First-principles data

PBEsol gives MnO$_4$TiV (Cm) (remark: not the ground state) a net magnetic moment of 0.89 μB per atom.
WC predicts that CoNi$_2$Pd (P4/mmm) (under biaxial strain of -2% in the (001) plane) has a net magnetic moment of 0.82 μB per atom.
PBEsol gives AuMo$_2$Se$_4$ (Fd-3m) (remark: not the ground state) a net magnetic moment of 0.47 μB per atom.
HSE06 gives GaLa$_2$NiO$_6$ (C2/m) (alternating spin-up and spin-down (010) planes) a net magnetic moment of 0.00 μB per atom.
r2SCAN+rVV10 predicts that Co$_6$Si$_5$Ti (Cmmm) (at 6 gigapascals) has a net magnetic moment of 0.50 μB per atom.
HSE06 predicts that Pb2CoWO6 (Fm-3m) has a net magnetic moment of 0.30 μB per atom.
LDA gives hexagonal GeMn$_3$ (+1.5% strain applied along the [0001] axis) a net magnetic moment of 1.72 μB per atom. As measured, unstrained GeMn3 (D0_22, I4/mmm) has a saturation moment per atom of 0.23 μB (298 K, composition Mn3.4Ge).
PBEsol gives Co$_2$Fe$_5$Ni (I4/mmm) a net magnetic moment of 2.17 μB per atom.
HSE06 predicts that MgMnIn4Se8 (R3m) (remark: not the ground state) has a net magnetic moment of 0.36 μB per atom.
PBEsol predicts that Y3MnAl3SiGe (P-6) (spins alternating (10-10) planes) has a net magnetic moment of 0.00 μB per atom.
optPBE-vdW gives Fe$_5$Ru$_4$Si$_3$ (Imm2) (keeping the Fe$_5$Co$_4$Si$_3$ lattice) a net magnetic moment of 0.92 μB per atom.
TPSS predicts that tetragonal rutile O$_2$V has a net magnetic moment of 0.33 μB per atom.
r2SCAN predicts that Mn2Au4Pd3 (C2/m) (remark: not the ground state) has a net magnetic moment of 1.01 μB per atom.
SCAN+rVV10 predicts that H$_6$Li$_3$Re (Fm-3m) has a net magnetic moment of 0.20 μB per atom.
r2SCAN gives FeInMn$_6$O$_2$ (Fm-3m) a net magnetic moment of 2.50 μB per atom.
PBEsol predicts that HfMnSe$_4$ (C2/m) has a net magnetic moment of 0.51 μB per atom.
r2SCAN predicts that LiCa2RuO6 (I4/m) (+1.6% uniaxial strain along [110], other dimensions held) has a net magnetic moment of 0.10 μB per atom.
WC gives SrVS3 (Pm-3m) (on the lattice of SrSiS3) a net magnetic moment of 0.00 μB per atom.
LDA predicts that FeGeNi$_6$ (P4/mmm) (-0.8% strain applied along the [001] axis) has a net magnetic moment of 0.64 μB per atom.
PBEsol+SOC gives ordered Hf$_{0.5}$Ti$_{0.5}$Br$_3$ (Fm-3m) (remark: not the ground state) a net magnetic moment of 0.25 μB per atom.
TM predicts that Ag$_2$CoSc$_3$ (P4/mmm) has a net magnetic moment of 0.08 μB per atom.
HSE06 gives Co4Al3Si (P4/mmm) (at 2.5 GPa) a net magnetic moment of 0.19 μB per atom.
SCAN gives AlInMn$_2$N (P4/mmm) a net magnetic moment of 1.48 μB per atom.
mBEEF predicts that F$_6$InTi (R-3) has a net magnetic moment of 0.12 μB per atom.